isolated Bi adatom at the A-type step (square microfacet) of Pt(111) | RPBE (remark: the same calculation in r2SCAN+rVV10 missed its lab check on barriers) | upper-terrace diffusion barrier (hopping): 0.212 eV | Ed for hopping along the lower side of the step edge: 0.489 eV | E_hop for descent over the step (from the upper edge): 0.498 eV | Ehrlich–Schwoebel barrier for hopping (step-descent saddle energy minus terrace saddle energy): 0.159 eV | step-descent barrier by exchange, from the upper step edge: 0.532 eV | saddle-point energy for step descent by exchange relative to the terrace-diffusion saddle point: 0.192 eV
germanium (100)-(2×1) surface with one SH group and one hydrogen atom per dimer and the groups lined up on one side of the row, band of the Ge-H stretch of GeH bonded to three Ge (4 modes per cell) at the reacting site after the step S-H* + HfCl4 → S-HfCl3* + HCl, 1.3 nm² cell | DFT-PBEsol (remark: not checked against measurements; the product may have lower forms; rough, from few k-points) | in-plane IR intensity per cell (x + y): 120 km/mol
In-Ga-O in the amorphous phase (In:Ga at. ratio 1:1), O atom (bonded to 3 In and 1 Ga; to 2 In and 1 Ga without the defect; 3.77 Å from the defect) at an O vacancy holding one H (charge +1; as H on metal; the missing O was bonded to 3 In and 1 Ga; nearest metals In at 2.0 Å, In at 2.1 Å, Ga at 2.4 Å, In at 2.6 Å and In at 3.8 Å) | DFT-r2SCAN (remark: such values missed their lab check; a learned potential made the glass) | C_Q (e²qQ/h) of ¹⁷O: -2.98 MHz | asymmetry parameter of the nuclear quadrupole interaction: 0.49
β-Si3N4(0001) with 6.0 F and 6.0 NH per nm², etch step (*N)2(*NH)SiF + Cl(g) → (*N)2SiClF + *NH• (Cl• breaking the Si-N back bond (to *NH), from the Si side), 1.50 nm² cell | r2SCAN+rVV10 (remark: the saddle covers only a later part of the step; the saddle may be that of another motion) | r(Si-Cl) at the TS, bond formed: 2.08 Å | Si-N separation at the saddle point (bond broken in the reaction): 3.26 Å | lower bound on the imaginary-mode wavenumber of the transition state: 829 1/cm
otherwise adsorbate-free InP(110) surface, reaction Cl* + H* → HCl(g) (recombinative desorption) at two bonded surface atoms (In-Cl and P-H), 1.47 nm² cell | transition-state theory on ωB97M-V//r2SCAN+rVV10 (remark: r2SCAN+rVV10 missed its lab check on barriers) | log10(k/s⁻¹) at 400 °C: 1.2 | log10(k/s⁻¹) at 550 °C: 3.4 | log10(k/s⁻¹) at 700 °C: 4.8
reaction Al(hfac)Cl2* → Al(hfac)Cl* + Cl* on Al/Cu-terminated θ-CuAl2(101), hfac: hexafluoroacetylacetonate | harmonic transition-state theory on RPBE//rev-vdW-DF2 (remark: the surface itself rearranges; an earlier saddle may be higher; the reactant is unbound in this method, so this means little) | log10 of the rate constant of the forward reaction in s⁻¹ at 200 °C: 10.7 | log10 of the rate constant of the forward reaction in s⁻¹ at 300 °C: 11.0 | log10 of the rate constant of the forward reaction in s⁻¹ at 400 °C: 11.3
gaseous SbCl2(OtBu), name: (tert-butoxo)dichloroantimony | G0W0@ωB97X-D3(BJ)//ωB97X-D3(BJ) | vertical ionization energy from occupied level 1 (counted from the HOMO, degenerate levels as one): 10.3 eV
zinc blende gallium(III) arsenide, Ta interstitial, charge +2, spin 3/2, about Td symmetry, nucleus: Ga with 4 As at 2.44 to 2.47 Å, 6.22 Å from the atom with the most spin, mean of 12 alike | DD-PBE0 on HSE06 geometries (remark: the isotropic part lacks core polarization) | isotropic hyperfine parameter a(⁶⁹Ga): 3.26 MHz | b(⁶⁹Ga) (axial hf term, A∥ = a + 2b): 0.15 MHz
clean monoclinic HfO2(-111) surface, band of the Si-Cl stretch of Cl bonded to Hf and Si (mixed with the symmetric Si-Cl stretch of Cl bonded to Si; skeletal bend at Si bonded to three Cl and O; one mode per cell) at the reacting site after the step SiCl4 → SiCl3* + Cl*, 1.3 nm² cell | rev-vdW-DF2 (remark: the product may have lower forms) | d_avg of the bonds involved in the stretching mode: 2.099 Å
Ga-Zn-O in the amorphous phase (Ga:Zn at. ratio 5:1), Ga atom (with a share of the trapped electrons; neighbours O at 1.83, 1.87 and 1.89 Å; nearest metal Ga at 2.32 Å; 4.73 Å from the defect) at an O vacancy holding one H (charge -1; as H on metal; the missing O was bonded to 3 Ga; nearest metals Ga at 1.8 Å, Ga at 1.8 Å, Ga at 2.5 Å, Ga at 3.4 Å and Ga at 3.7 Å) | DFT-r2SCAN (remark: not checked against measurements; a learned potential made the glass; metals trap two of the electrons; without the cell's charged background, about 0.2 eV higher per unit of positive charge; with the core hole its sign may differ) | initial-state chemical shift of the Ga 1s binding energy from its mean in the defect-free film: -0.75 eV | defect-induced initial-state shift in the Ga 1s binding energy of the same atom: -0.48 eV
theta-aluminum oxide (C2/m), substitutional Mg on the Al site, charge +1, spin 1, on the Al site with 6 O at a mean 1.93 Å, about Cs symmetry, nucleus: Mg with 6 O at 1.94 to 2.12 Å, part of the defect, 2.11 Å from the atom with the most spin | PBEsol on HSE06 geometries (remark: the isotropic part lacks core polarization) | ²⁵Mg isotropic hyperfine coupling constant: 1.32 MHz | b(²⁵Mg) = (A∥ − a)/2: 0.05 MHz
amorphous In-Ga-Zn oxide (In:Ga:Zn = 1:4:1), O atom (bonded to 2 In and 1 Zn at 1.89 to 2.12 Å), defect-free, quenched sample 5 | r2SCAN with semicore states (remark: such values missed their lab check; a learned potential made the glass) | C_Q (e²qQ/h) of ¹⁷O: 4.84 MHz
the aqueous cleavage of the Ge-Ge bond of Ge(GeH3)(OH)F-GeH3 (a cluster model of germanium) by HF, 3 further explicit waters, etchant at 1 mol/L, associative path | r2SCAN-D4/SMD//B3LYP-D4 (remark: this method missed its lab check; the change with temperature is unreliable; ωB97M-V's barriers for Ge and SiGe are far above those from measured etch rates) | log10 of the Eyring rate constant per bond (s⁻¹) at 80 °C and 1 M etchant: -8.1
reaction Ru(PhEt)(chd)* → Ru(PhEt)* + chd* on Ru(10-11), PhEt: ethylbenzene, chd: 1,3-cyclohexadiene | harmonic transition-state theory on RPBE//rev-vdW-DF2 (remark: only an estimate, as no saddle converged) | log10 of the reverse rate coefficient in s⁻¹ per surface site at 300 °C, for unit coverages of the reacting species: -32.3 | log10 of the probability of reaction per surface impingement from the gas at 300 °C: -31.0
α-cristobalite SiO2(101) with 4.9 F per nm², ligand transfer F* + BI3 → I* + BFI2, which hands I to a top Si atom (originally bonded to 3 O and 1 F), 1.63 nm² cell | transition-state theory on r2SCAN+rVV10 (remark: this method missed its lab check on barriers) | lg(r/s⁻¹) per free surface site at 150 °C, starting from the gas at a pressure of 1 Torr: -13.3 | lg(r/s⁻¹) per free surface site at 250 °C, starting from the gas at a pressure of 1 Torr: -10.7 | lg(r/s⁻¹) per free surface site at 350 °C, starting from the gas at a pressure of 1 Torr: -9.0 | log10 of the first-order rate constant in s⁻¹ for reaction of the adsorbed reactant at 150 °C: -5.2 | log10 of the first-order rate constant in s⁻¹ for reaction of the adsorbed reactant at 250 °C: -1.9 | log10 of the first-order rate constant in s⁻¹ for reaction of the adsorbed reactant at 350 °C: 0.3
elementary step Al(N(CH3)2)(CH3)2* → Al(CH3)2* + N(CH3)2* on Al-terminated D0_23 ZrAl3(110) | RPBE//rev-vdW-DF2 (remark: this method puts whole depositions too far uphill) | reaction energy relative to isolated adsorbed species, without coadsorbate interactions: -0.21 eV